DFT results

Crystal  Symmetry  System  Theory  Remark  Result  lab value
hexagonal TiPtSi  #186  -  PET-OMat-S (machine-learned potential)  -  lowest zone-centre optic mode frequency (negative when imaginary) 85.81 cm-1  -
hexagonal PrNi5  #191  +0.8% biaxial strain in the (0001) plane  PBEsol+DMFT  4f levels left out  theoretical E_gap 0.00 eV  unstrained PrNi5 (hexagonal, P6/mmm): band gap 0 eV (a metal, no gap)
orthorhombic SiClF3  #36  at 3 GPa  DFT-LDA  -  mean atomic volume 13.7 A^3/atom  -
monoclinic AuZnI3  #12  on the lattice of InZnI3  hybrid DFT (HSE06)  doubtful: a control may not isolate what it is meant to, or may not be quite as described  theoretical min. direct gap 3.361 eV; median energy of optical transitions 7.089 eV  -
Nb2MnIn  P4/mmm  -0.5% biaxial strain in the (001) plane  MACE-MPA-0 (machine-learned potential)  -  energy difference ΔE with respect to the unstrained lattice 0.626 meV atom⁻¹; half-trace of the in-plane stress tensor (compression negative) -1.163 GPa  -
CuAgAl2Te4  P1  -  DFT (r2SCAN)  -  mean atomic volume 29.2 A^3/atom  -
Ru2NiGe2  I4mm  -  DFT-LDA  doubtful: the average over energy may be far from the value at the Fermi level itself, and can even change the other way  DOS within ~0.2 eV of EF 0.919 states/eV per atom  -
tetragonal Rb2CuAuC4  #123  -  DFT (PBEsol)  -  mean atomic volume 24.9 A^3/atom  -
cubic MoCl3  #221  -  DFT (r2SCAN)  -  lattice constant a 4.775 Å; theoretical density 3.086 g/cc; average nearest-neighbor distance ⟨dNN⟩ 2.387 Å  MoCl3 (monoclinic): density 3.74 g/cm³ (298 K)
Rh6AgAuZn4  I4/mmm  -  PET-OMat-S (machine-learned potential)  without LO-TO splitting  ω_max(Γ) 240 cm-1  -
trigonal Si9C7  #156  at 2 GPa  rev-vdW-DF2  -  DOS within ~0.4 eV of EF 0.203 states/eV per atom  -
tetragonal SrMnHgGa2  #123  -  DFT (r2SCAN)  -  DOS within ~0.2 eV of EF 0.405 states/eV per atom; spin polarization around the Fermi energy 3.61 %; largest single-site spin moment (m_max) 2.431 μ_B  -
tetragonal RhPd3Cu4  #139  -  MACE-MPA-0 (machine-learned potential)  -  second-order elastic constant C44 99.08 GPa; Voigt-Reuss-Hill Poisson ratio ν_VRH 0.363; polycrystalline longitudinal sound velocity 4.425 km/s; transverse acoustic velocity vT in polycrystalline form 2.050 km/s; Debye temperature ΘD from the average sound velocity 287.3 K  -
tetragonal Li2BaCrO4  #121  -  AM05+U  -  net spin moment 0.25 Bohr magnetons per atom  -
monoclinic Bi3SbV4O16  #3  -  vdW-DF-C09  -  theoretical E_gap 1.98 eV  -
orthorhombic MoFe2B4  #71  -  DFT-LDA  -  DOS within ~0.2 eV of EF 0.561 states/eV per atom; spin polarization around the Fermi energy -47.99 %; largest single-site spin moment (m_max) 0.602 μ_B  -
rhombohedral ordered In0.2Ga0.8P0.2As0.8  #160  at 6 GPa  GFN1-xTB (tight binding)  -  mean atomic volume 22.1 A^3/atom  -
rhombohedral NaYSSe  #160  +3% shear strain between [0001] and [1-100]  hybrid DFT (HSE06)  -  theoretical min. direct gap 3.823 eV; median energy of optical transitions 7.004 eV; energy difference ΔE with respect to the unstrained lattice 1.624 meV atom⁻¹; shearing stress 0.733 GPa  -
rhombohedral GeBr3  #148  -  HSE06+D3  -  theoretical density 3.350 g/cc; average nearest-neighbor distance ⟨dNN⟩ 2.286 Å; lattice constant a 6.887 Å; c 22.61 Å; mean first-shell distance at the Br site 2.286 Å  -
trigonal Ga5AlN3As3  #156  on the lattice of In5AlN3As3  DFT (r2SCAN)  -  DOS within ~0.4 eV of EF 0.149 states/eV per atom  -
Al6N5As  R3  -0.5% biaxial strain in the (0001) plane  hybrid DFT (HSE06)  -  theoretical E_gap 3.30 eV  -
cubic Pb3ZnTe4  #215  -  SevenNet-l3i5 (machine-learned potential)  -  mean atomic volume 43.4 A^3/atom  -
orthorhombic Cs2HfO3  #63  -  hybrid DFT (HSE06)  -  theoretical E_gap 5.46 eV  -
rhombohedral InGa3Al2N6  #146  -3% biaxial strain in the (11-20) plane  DFT (r2SCAN)  -  lattice constant a 5.484 Å; c 15.13 Å; theoretical density 5.697 g/cc; average nearest-neighbor distance ⟨dNN⟩ 1.904 Å; shortest bond length from In to its first coordination sphere 2.098 Å; maximum first-shell bond length around indium 2.118 Å  -
rhombohedral Li3PtPd8  #166  -  PET-OMAD-S (machine-learned potential)  -  modulus of rigidity (Hill average) 48.64 GPa; VRH-averaged elastic modulus E 129.5 GPa; second-order elastic constant C11 198.5 GPa; second-order elastic constant C12 84.50 GPa; second-order elastic constant C13 84.70 GPa; second-order elastic constant C33 251.7 GPa  -
trigonal Cs2YScSe4  #164  -  DFT (r2SCAN)  -  theoretical min. direct gap 2.471 eV  -
triclinic C4H5NO4S  #2  -1% biaxial strain in the (100) plane  GW (G0W0@r2SCAN)  -  theoretical min. direct gap 6.676 eV  -
tetragonal Pd6SbTe2  #107  -1% biaxial strain in the (001) plane  DFT (r2SCAN)  -  mean atomic volume 19.0 A^3/atom  -
rhombohedral Ti  #166  +0.8% uniaxial strain along [1-100]  DFT (r2SCAN)  -  DOS within ~0.2 eV of EF 1.093 states/eV per atom; Fermi-surface average of vF 2.954 10⁵ m/s; energy difference ΔE with respect to the unstrained lattice 0.328 meV atom⁻¹; σ_uniaxial (tensile > 0) 1.019 GPa  -
rhombohedral Pb4SnS3Te2  #160  -  r2SCAN+rVV10  -  theoretical density 7.490 g/cc; average nearest-neighbor distance ⟨dNN⟩ 3.016 Å; lattice constant a 4.340 Å; c 52.96 Å; Pb-site bond length averaged over the 6 nearest neighbours 3.077 Å  -
Ba2SrRuO6  Fm-3m  -  PBEsol+SOC  -  theoretical E_gap 0.00 eV  -
monoclinic AuCl3  #14  +3% biaxial strain in the (001) plane, other dimensions held  r2SCAN+D3(BJ)  -  average nearest-neighbor distance ⟨dNN⟩ 2.284 Å; shortest bond length from Au to its first coordination sphere 2.258 Å; maximum first-shell bond length around gold 2.359 Å  -